First-principles data

| Crystal | Symmetry | Case | Method | Remark | Result |
|---|---|---|---|---|---|
| clean C54-type TiSi2(001) in comparison with amorphous SiO2 at a surface OH concentration of 4.1 per nm² | - | initial uptake of dicarbonyl(methylcyclopentadienyl)(nitrosyl)molybdenum with no inhibitor, precursor at 10 Pa | transition-state theory on optB88-vdW//r2SCAN+rVV10 (no better than guessing on published processes) | r2SCAN+rVV10 missed its lab check on sticking probabilities; first steps on ideal surfaces, not a film's selectivity; one patch of a glass that a learned potential made; the limits are for a further step that takes 1 s or no time; the slab has a lower form; this approach missed its lab check on selectivity; uptake on TiSi2(001) may be too high | lower limit of log10(uptake rate on TiSi2(001) / uptake rate on SiO2) at 150 °C 0.0; upper limit of lg(R_TiSi2(001)/R_SiO2) at T = 150 °C 11.1 |
| clean Si(001)-(2×1) surface | - | reaction SbH3(g) → SbH2* + H* (dissociative adsorption; SbH2 goes to the Ge atom and H to the Si atom) at neighbouring atoms of two dimers in one row (bare Si and bare Ge), 2.36 nm² cell | r2SCAN+rVV10 | not checked against measurements; the adsorbed state is at another site | adsorption energy before reaction (negative if bound) -1.02 eV |
| In2O3 in the amorphous phase | - | O atom (bonded to 4 In; 3.56 Å from the defect) at an O vacancy (charge +2; the missing O was bonded to 3 In; nearest metals In at 2.5 Å, In at 2.7 Å, In at 2.8 Å, In at 2.9 Å and In at 3.6 Å) | LAK on r2SCAN geometries | such values missed their lab check; a learned potential made the glass | ¹⁷O quadrupole coupling C_Q (eQV_zz/h) 2.53 MHz |
| rutile TiO2 | - | (101) film strained 25% of the way to the lattice of RuO2, space group P21/c, the ideal rutile cell's axes | GGA-PBEsol | the same calculation in PBEsol on the r2SCAN+rVV10 structure missed its lab check; its symmetry isn't settled | ε∞,aa 7.41; high-frequency dielectric constant along b 7.35; ε^∞_cc 8.83 |
| bare Cu(111) slab | - | reaction [C4H9S]* + TaCl5 → Cl* + [C4H9S]TaCl4 at a full inhibitor layer of butanethiol (bound by BuSH → C4H9S* + ½ H2; 6.1 per nm²), less one molecule per cell,, 1.48 nm² cell, gas at 10 Pa | transition-state theory on rev-vdW-DF2//r2SCAN+rVV10 | not checked against measurements; from a constrained structure, not a true saddle; the top may be a constrained point on the way into the layer; with estimated vibrations | kB T² d ln k/dT for the reaction from the adsorbed state at 400 °C 1.22 eV; log10 k_fwd (k_fwd in s⁻¹, adsorbed reactant) at 400 °C 3.0; decadic logarithm of the reaction probability per incident molecule at 400 °C -10.0 |
| V_N near the Si3N4/Si(111) interface | - | 2.9 Å into the amorphous Si3N4 from interface 2, at a site bonded to 3 Si, Fermi level at the VBM of Si, against N2 molecules | HISS | one site in one model; not checked against measurements | formation energy (q = +1) 2.54 eV; formation energy (q = 0) 3.91 eV |
| single Ru adatom on the W_0.75Pt_0.25 top layer of W(110) | - | - | RPBE | not checked against measurements; the added element's arrangement is assumed | lowest hopping diffusion barrier 1.254 eV; adatom–surface atom exchange barrier, Eex 0.850 eV |
| Au | Fm-3m, No. 225 | free-standing 0.44 nm thick (110) film, 3 atomic layers, 300 K, current along [1-10] | r²SCAN | not checked against measurements | ballistic conductance per unit width G/W 5.67 G₀/nm; ballistic conductance per unit cross-sectional area 1.00 ×10¹⁵ S/m²; specific ballistic conductance (G/A) divided by its bulk value 1.11; conductivity ratio σ/σ_bulk assuming equal, constant relaxation times 1.06 |
| SiCl4 on non-crystalline Si3N4 with surface densities of 4.3 NH2 and 4.3 NH per nm² | - | coverage 0.86 per nm², intact | RPA@PBEsol//r2SCAN+rVV10 | not checked against measurements; one small patch, and a learned potential made the glass; the surface is metastable, as it has a lower form; a bond of the surface opens | ΔE_ads (negative means binding) -0.66 eV |
| WC | P-6m2, No. 187 | dissolved Ni, rich limits set by the pure elements or spontaneous vacancies, ignoring other compounds | RPBE on r2SCAN geometries | the same calculation in r2SCAN missed its lab check | Q (V_W mechanism, equilibrium, W-rich, from the most stable site) 8.87 eV; activation energy for C-vacancy-mediated diffusion at equilibrium under W-rich conditions, referenced to the most stable site 5.84 eV; activation energy for W-vacancy-mediated diffusion at equilibrium under C-rich conditions, referenced to the most stable site 8.46 eV; Q (V_C mechanism, equilibrium, C-rich, from the most stable site) 7.06 eV |
| vacuum-separated ZrO2 (100) slab containing 6 cation layers and constructed from the monoclinic structure (space group P21/c) | - | with 4 H2O taken up on each face per 28 Å² cell | one-shot HSE06 on r2SCAN+rVV10 orbitals and geometries | not checked against measurements | formation energy relative to monoclinic P21/c bulk and gas-phase H2O at 0 K -171.4 meV per cation |
| bulk diffusion of C in fcc Ag | - | - | r²SCAN | this method missed its lab check | E(substitutional C) − E(most stable C state there) 0.81 eV; relative stability of the C interstitial (energy above the lowest-energy C state there) 0.00 eV |
| 5-ML MoS2 with AbA/BcB/AbA/BaB/AbA interlayer registry | - | sites lettered from the bottom, anions in capitals | rev-vdW-DF2 | not checked against measurements | VBM energy with the top-side vacuum level set to zero -5.512 eV; conduction band minimum relative to the top vacuum level -4.586 eV |
| intermediate in the gas-phase exchange of ligands between HfI4 and AlH3 to give HfHI3 and AlH2I | - | singlet, with both the old and the new bonds | ωB97M-V//ωB97X-D3(BJ) | not checked against measurements | ΔH_298 with respect to the isolated reactants -110.4 kJ/mol |
| gaseous B(OMe)2 | - | name: dimethoxoboron | binary-encounter-Bethe (BEB) theory on Hartree-Fock orbitals with an ωB97M-V threshold | not checked against measurements | peak electron-impact total ionization cross section (TICS) 10.0 Å²; electron energy E_max at peak ionization cross section 84 eV |
| WSi2 | I4/mmm, No. 139 | Na diffusing by the vacancy mechanism, on Si's site, paired with a vacancy of Si | RPBE on r2SCAN geometries | not checked against measurements; activation energies built on it missed their lab check | migration barrier within the (001) plane 0.96 eV; upper bound on the migration barrier for three-dimensional diffusion 1.70 eV; highest transition-state energy among the impurity hops, referenced to the ground-state impurity–vacancy complex 0.22 eV |